Y2InAs in Cmcm, compare: mixture | RPBE | GGA-RPBE energy gap 0.00 eV